First-principles data

SrAgIn (#189)
functional: r2SCAN meta-GGA
lattice constant a: 7.955 Å
lattice constant c: 4.463 Å
density: 6.321 g/cm³
mean distance to the nearest neighbour: 3.085 Å

Zr2TiWN4 (C2/m)
functional: RPA@r²SCAN
energy of formation: -1.35 eV per atom

arsenic monosulfide (AsS) (#15), at 3 GPa
functional: rev-vdW-DF2
remark: doubtful
mean electron mass: 0.48 electron masses

Sr2Li2CoO2Se2 (#139)
functional: SevenNet-l3i5 (machine-learned potential)
remark: doubtful: it relaxed to a cell whose proportions differ from the given one's by over 8%
bulk modulus: 65 GPa

LuIn2 (#191)
functional: r2SCAN meta-GGA
energy of formation: -0.43 eV per atom

Ba4CuAgAu2O8 (#139)
functional: DFT (PBEsol)
volume: 17.2 Å³ per atom

CoZn6Pd (P4/mmm), at 10 GPa
functional: BEEF-vdW
density of states within about 0.2 eV of the Fermi level: 0.490 states/eV per atom

KFeSe2 (C2/c), +1.5% biaxial strain in the (001) plane
functional: AM05
largest spin moment on one atom: 2.975 μB
expt.: unstrained KFeSe2 (C2/c): ordered moment 3 μB (for Fe, moment perpendicular to chain)

Li2PtBr6 (Fm-3m)
functional: DFT (PBEsol)
volume: 27.6 Å³ per atom

GaAlS2 (#187)
functional: vdW-DF-C09
volume: 21.3 Å³ per atom

TiHf2S6 (P-31m)
functional: PET-OMat-S (machine-learned potential)
remark: doubtful: it includes the strain energy of another functional's geometry
energy of formation: -1.47 eV per atom

PtSi2O4 (#14)
functional: HSE06 hybrid DFT
theoretical band gap: 2.00 eV